Simulation summary

LAK gives MoAs2 (space group C2/m) (r²SCAN geometry, b < c < a setting) a constant-mean-free-path ρλ (harmonic mean over the three principal axes) of 29.9 ×10⁻¹⁶ Ω m². RPBE gives Heusler Ni2VAl (remark: not checked against measurements; the lattice has imaginary phonons at 295 K in one or more functionals) a ρ₀λ product (constant mean free path approximation) of 11.0 ×10⁻¹⁶ Ω m². r²SCAN + spin-orbit coupling gives YNiIn2 (space group Cmcm) (r2SCAN structure, axes a < c < b) a resistivity–mean free path product for transport along a, constant-λ approximation of 14.3 ×10⁻¹⁶ Ω m², a ρ₀λ product along b (constant mean free path approximation) of 22.3 ×10⁻¹⁶ Ω m², a product of bulk resistivity and electron mean free path for current along c, with constant mean free path of 25.3 ×10⁻¹⁶ Ω m² and a constant-mean-free-path ρλ (harmonic mean over the three principal axes) of 19.4 ×10⁻¹⁶ Ω m². r²SCAN + spin-orbit coupling predicts that L12 Pt3Ag (DFT-r2SCAN optimised crystal structure) has a ρ₀λ product (constant mean free path approximation) of 7.56 ×10⁻¹⁶ Ω m². PBEsol gives Ca3Al2Ge2 (space group Immm) (r2SCAN structure, axes a < b < c) a resistivity–mean free path product for transport along a, constant-λ approximation of 22.8 ×10⁻¹⁶ Ω m², a ρ₀λ product along b (constant mean free path approximation) of 31.2 ×10⁻¹⁶ Ω m², a product of bulk resistivity and electron mean free path for current along c, with constant mean free path of 258 ×10⁻¹⁶ Ω m² and a constant-mean-free-path ρλ (harmonic mean over the three principal axes) of 37.6 ×10⁻¹⁶ Ω m². r²SCAN + spin-orbit coupling gives CaGaGe (space group P63/mmc) (r2SCAN structure) a resistivity–mean free path product for transport along a, constant-λ approximation of 65.4 ×10⁻¹⁶ Ω m², a product of bulk resistivity and electron mean free path for current along c, with constant mean free path of 27.3 ×10⁻¹⁶ Ω m² and a constant-mean-free-path ρλ (harmonic mean over the three principal axes) of 44.7 ×10⁻¹⁶ Ω m². LAK predicts that La2Ni2In (space group Pbam) (r²SCAN geometry, c < a < b setting) has a resistivity–mean free path product for transport along a, constant-λ approximation of 33.1 ×10⁻¹⁶ Ω m², a ρ₀λ product along b (constant mean free path approximation) of 25.2 ×10⁻¹⁶ Ω m², a product of bulk resistivity and electron mean free path for current along c, with constant mean free path of 14.9 ×10⁻¹⁶ Ω m² and a constant-mean-free-path ρλ (harmonic mean over the three principal axes) of 21.9 ×10⁻¹⁶ Ω m². LAK predicts that LaRu4P12 (space group Im-3) (DFT-r2SCAN optimised crystal structure) has a ρ₀λ product (constant mean free path approximation) of 52.3 ×10⁻¹⁶ Ω m². r²SCAN + spin-orbit coupling gives ZrPtAl (space group P-62m) (DFT-r2SCAN optimised crystal structure) a resistivity–mean free path product for transport along a, constant-λ approximation of 33.5 ×10⁻¹⁶ Ω m², a product of bulk resistivity and electron mean free path for current along c, with constant mean free path of 9.99 ×10⁻¹⁶ Ω m² and a constant-mean-free-path ρλ (harmonic mean over the three principal axes) of 18.8 ×10⁻¹⁶ Ω m². HSE06 gives inverse perovskite Sc3AlC (DFT-r2SCAN optimised crystal structure) (remark: its Fermi surface is small, so slight doping could change this greatly) a ρ₀λ product (constant mean free path approximation) of 162 ×10⁻¹⁶ Ω m². HSE06 predicts that Os2B3 (space group P6_3/mmc) (DFT-r2SCAN optimised crystal structure) has a resistivity–mean free path product for transport along a, constant-λ approximation of 13.8 ×10⁻¹⁶ Ω m², a product of bulk resistivity and electron mean free path for current along c, with constant mean free path of 22.8 ×10⁻¹⁶ Ω m² and a constant-mean-free-path ρλ (harmonic mean over the three principal axes) of 15.9 ×10⁻¹⁶ Ω m². LAK predicts that D019 MoIr3 (DFT-r2SCAN optimised crystal structure) has a resistivity–mean free path product for transport along a, constant-λ approximation of 9.76 ×10⁻¹⁶ Ω m², a product of bulk resistivity and electron mean free path for current along c, with constant mean free path of 8.56 ×10⁻¹⁶ Ω m² and a constant-mean-free-path ρλ (harmonic mean over the three principal axes) of 9.32 ×10⁻¹⁶ Ω m². r2SCAN gives Ni2In3 (space group P-3m1) (DFT-r2SCAN optimised crystal structure) a resistivity–mean free path product for transport along a, constant-λ approximation of 12.9 ×10⁻¹⁶ Ω m², a product of bulk resistivity and electron mean free path for current along c, with constant mean free path of 19.8 ×10⁻¹⁶ Ω m² and a constant-mean-free-path ρλ (harmonic mean over the three principal axes) of 14.6 ×10⁻¹⁶ Ω m². HSE06 predicts that ScNiGe (space group Pnma) (r2SCAN structure, axes b < a < c) has a resistivity–mean free path product for transport along a, constant-λ approximation of 18.8 ×10⁻¹⁶ Ω m², a ρ₀λ product along b (constant mean free path approximation) of 10.5 ×10⁻¹⁶ Ω m², a product of bulk resistivity and electron mean free path for current along c, with constant mean free path of 29.5 ×10⁻¹⁶ Ω m² and a constant-mean-free-path ρλ (harmonic mean over the three principal axes) of 16.5 ×10⁻¹⁶ Ω m². LAK gives OsSi (space group Pm-3m) (DFT-r2SCAN optimised crystal structure) a ρ₀λ product (constant mean free path approximation) of 16.6 ×10⁻¹⁶ Ω m². HSE06 predicts that Y3Cu4Ge4 (space group Immm) (r2SCAN-relaxed structure, a < b < c) has a resistivity–mean free path product for transport along a, constant-λ approximation of 21.8 ×10⁻¹⁶ Ω m², a ρ₀λ product along b (constant mean free path approximation) of 32.9 ×10⁻¹⁶ Ω m², a product of bulk resistivity and electron mean free path for current along c, with constant mean free path of 45.0 ×10⁻¹⁶ Ω m² and a constant-mean-free-path ρλ (harmonic mean over the three principal axes) of 30.5 ×10⁻¹⁶ Ω m². LAK gives T2-phase Ta5GeB2 (DFT-r2SCAN optimised crystal structure) a resistivity–mean free path product for transport along a, constant-λ approximation of 18.3 ×10⁻¹⁶ Ω m², a product of bulk resistivity and electron mean free path for current along c, with constant mean free path of 21.1 ×10⁻¹⁶ Ω m² and a constant-mean-free-path ρλ (harmonic mean over the three principal axes) of 19.1 ×10⁻¹⁶ Ω m². HSE06 gives HfRhSn (space group P-62c) (r2SCAN structure) a resistivity–mean free path product for transport along a, constant-λ approximation of 85.6 ×10⁻¹⁶ Ω m², a product of bulk resistivity and electron mean free path for current along c, with constant mean free path of 17.9 ×10⁻¹⁶ Ω m² and a constant-mean-free-path ρλ (harmonic mean over the three principal axes) of 37.8 ×10⁻¹⁶ Ω m². LAK gives Ta2Te3 (space group C2/m) (r²SCAN geometry, b < c < a setting) (remark: without dispersion, so weakly bound layers or chains may lie too far apart) a constant-mean-free-path ρλ (harmonic mean over the three principal axes) of 59.1 ×10⁻¹⁶ Ω m². PBEsol predicts that Ta2Be17 (space group R-3m) (DFT-r2SCAN optimised crystal structure) has a resistivity–mean free path product for transport along a, constant-λ approximation of 16.2 ×10⁻¹⁶ Ω m², a product of bulk resistivity and electron mean free path for current along c, with constant mean free path of 14.3 ×10⁻¹⁶ Ω m² and a constant-mean-free-path ρλ (harmonic mean over the three principal axes) of 15.5 ×10⁻¹⁶ Ω m². HSE06 gives antifluorite Ir2P (remark: not checked against measurements; the lattice has imaginary phonons at 295 K in one or more functionals) a ρ₀λ product (constant mean free path approximation) of 9.32 ×10⁻¹⁶ Ω m². HSE06 gives hexagonal Mg2Ni (space group P6_222) (DFT-r2SCAN optimised crystal structure) a resistivity–mean free path product for transport along a, constant-λ approximation of 15.9 ×10⁻¹⁶ Ω m², a product of bulk resistivity and electron mean free path for current along c, with constant mean free path of 11.0 ×10⁻¹⁶ Ω m² and a constant-mean-free-path ρλ (harmonic mean over the three principal axes) of 13.8 ×10⁻¹⁶ Ω m². PBEsol gives TiSnSb (space group Fddd) (r2SCAN structure, axes a < b < c) a resistivity–mean free path product for transport along a, constant-λ approximation of 19.3 ×10⁻¹⁶ Ω m², a ρ₀λ product along b (constant mean free path approximation) of 17.7 ×10⁻¹⁶ Ω m², a product of bulk resistivity and electron mean free path for current along c, with constant mean free path of 27.6 ×10⁻¹⁶ Ω m² and a constant-mean-free-path ρλ (harmonic mean over the three principal axes) of 20.7 ×10⁻¹⁶ Ω m². r²SCAN + spin-orbit coupling gives Zr3Pd4 (space group R-3) (DFT-r2SCAN optimised crystal structure) a resistivity–mean free path product for transport along a, constant-λ approximation of 27.0 ×10⁻¹⁶ Ω m², a product of bulk resistivity and electron mean free path for current along c, with constant mean free path of 15.1 ×10⁻¹⁶ Ω m² and a constant-mean-free-path ρλ (harmonic mean over the three principal axes) of 21.4 ×10⁻¹⁶ Ω m².